We ran r²SCAN on the (11-20) 2H-silicon carbide surface in No. 186 (7.7 Å film, hydrogen-capped) and found that its nucleus-to-nucleus film thickness excluding hydrogen atoms is 6.112 angstrom and its minimum pair distance r_min (H atoms omitted) is 1.865 angstrom.

We ran PBEsol on the (111) silicon surface (6.3 Å film, hydrogen-capped) and found that its nucleus-to-nucleus film thickness excluding hydrogen atoms is 3.868 angstrom and its minimum pair distance r_min (H atoms omitted) is 2.347 angstrom.

We ran r²SCAN on the (10-10) wurtzite Si0.5Ge0.5 surface (6.8 Å film, hydrogen-capped) and found that its nucleus-to-nucleus film thickness excluding hydrogen atoms is 4.437 angstrom and its minimum pair distance r_min (H atoms omitted) is 2.386 angstrom.

We ran PBE on the (11-20) rhombohedral ordered Sn0.25Si0.75 surface in No. 160 (8.1 Å film, hydrogen-capped) and found that its nucleus-to-nucleus film thickness excluding hydrogen atoms is 6.376 angstrom and its minimum pair distance r_min (H atoms omitted) is 2.359 angstrom.

We ran PBEsol on the (110) tetragonal ordered Sn0.25Si0.25Ge0.5 surface in No. 122 (6.2 Å film, hydrogen-capped) and found that its nucleus-to-nucleus film thickness excluding hydrogen atoms is 4.281 angstrom and its minimum pair distance r_min (H atoms omitted) is 2.384 angstrom.

When the (100) orthorhombic SnGe4Si surface in No. 44 (6.1 Å film, hydrogen-capped) is calculated with PBEsol, the nucleus-to-nucleus film thickness excluding hydrogen atoms is 4.151 angstrom and the minimum pair distance r_min (H atoms omitted) is 2.390 angstrom.

We ran PBE on the (11-20) rhombohedral ordered Ge0.75Sn0.25 surface in No. 160 (8.5 Å film, hydrogen-capped) and found that its nucleus-to-nucleus film thickness excluding hydrogen atoms is 6.497 angstrom and its minimum pair distance r_min (H atoms omitted) is 2.477 angstrom.

We ran PBEsol on the (11-20) rhombohedral ordered Si0.5Ge0.25Sn0.25 surface in No. 160 (4.1 Å film, hydrogen-capped) and found that its nucleus-to-nucleus film thickness excluding hydrogen atoms is 2.118 angstrom and its minimum pair distance r_min (H atoms omitted) is 2.383 angstrom.

We ran PBEsol on the (111) germanium surface (9.8 Å film, hydrogen-capped) and found that its nucleus-to-nucleus film thickness excluding hydrogen atoms is 7.280 angstrom and its minimum pair distance r_min (H atoms omitted) is 2.449 angstrom.

We ran PBEsol on the (11-20) trigonal SnSi2Ge3 surface in No. 156 (4.1 Å film, hydrogen-capped) and found that its nucleus-to-nucleus film thickness excluding hydrogen atoms is 2.180 angstrom and its minimum pair distance r_min (H atoms omitted) is 2.379 angstrom.

We ran PBE on the (110) zinc blende tin carbide surface (7.2 Å film, hydrogen-capped) and found that its nucleus-to-nucleus film thickness excluding hydrogen atoms is 5.375 angstrom and its minimum pair distance r_min (H atoms omitted) is 2.174 angstrom.

We ran PBEsol on the (11-20) rhombohedral ordered Ge0.25Si0.75 surface in No. 160 (7.8 Å film, hydrogen-capped) and found that its nucleus-to-nucleus film thickness excluding hydrogen atoms is 5.840 angstrom and its minimum pair distance r_min (H atoms omitted) is 2.341 angstrom.

When the (100) surface of Si3Ge2Sn in Imm2 (6.0 Å film, hydrogen-capped) is calculated with PBEsol, the nucleus-to-nucleus film thickness excluding hydrogen atoms is 4.120 angstrom and the minimum pair distance r_min (H atoms omitted) is 2.380 angstrom.

We ran PBEsol on the (0001) hexagonal diamond tin surface (11.3 Å film, hydrogen-capped) and found that its nucleus-to-nucleus film thickness excluding hydrogen atoms is 8.396 angstrom and its minimum pair distance r_min (H atoms omitted) is 2.809 angstrom.

We ran PBE on the (110) monoclinic ordered Sn0.5Ge0.25Si0.25 surface in No. 12 (18.3 Å film, hydrogen-capped) and found that its nucleus-to-nucleus film thickness excluding hydrogen atoms is 16.87 angstrom and its minimum pair distance r_min (H atoms omitted) is 2.397 angstrom.

When the (110) zinc blende Sn0.5Ge0.5 surface (11.0 Å film, hydrogen-capped) is calculated with PBE, the nucleus-to-nucleus film thickness excluding hydrogen atoms is 8.683 angstrom and the minimum pair distance r_min (H atoms omitted) is 2.660 angstrom.

We ran PBEsol on the (11-20) trigonal GeSi2 surface in No. 164 (5.8 Å film, hydrogen-capped) and found that its nucleus-to-nucleus film thickness excluding hydrogen atoms is 3.893 angstrom and its minimum pair distance r_min (H atoms omitted) is 2.342 angstrom.

We ran PBEsol on the (11-20) trigonal SnSi5 surface in No. 156 (6.0 Å film, hydrogen-capped) and found that its nucleus-to-nucleus film thickness excluding hydrogen atoms is 4.267 angstrom and its minimum pair distance r_min (H atoms omitted) is 2.342 angstrom.

We ran PBE on the (100) tetragonal GeSi5 surface in No. 119 (3.9 Å film, hydrogen-capped) and found that its nucleus-to-nucleus film thickness excluding hydrogen atoms is 1.951 angstrom and its minimum pair distance r_min (H atoms omitted) is 2.352 angstrom.

We ran PBEsol on the (010) surface of Sn2SiGe3 in Cm (8.4 Å film, hydrogen-capped) and found that its nucleus-to-nucleus film thickness excluding hydrogen atoms is 6.329 angstrom and its minimum pair distance r_min (H atoms omitted) is 2.391 angstrom.

We ran r²SCAN on the (10-10) hexagonal ordered Si0.5Sn0.5 surface in No. 186 (3.7 Å film, hydrogen-capped) and found that its nucleus-to-nucleus film thickness excluding hydrogen atoms is 1.162 angstrom and its minimum pair distance r_min (H atoms omitted) is 2.576 angstrom.